Ga6Se [P-1]; r²SCAN; mass density: 5.41 g/cm^3; E_hull (compound itself excluded from the hull): 43 meV/atom; cohesive energy: 2.95 eV per atom; Fermi-level density of states: 0.18 per eV per atom